First-principles data

## monoclinic HfO2 [P21/c], Ti–Ba defect pair (Ti(Hf)–Ba(Hf)), q = -1, S = 1/2, approximately C1 symmetry
DD-PBE0 on HSE06 geometries results
remark: this charge is never the stable one
N↑ − N↓ summed over all Ba atoms: 0.01 electrons
N↑ − N↓ summed over all Hf atoms: -0.02 electrons
N↑ − N↓ summed over all O atoms: 1.01 electrons
N↑ − N↓ summed over all Ti atoms: -0.01 electrons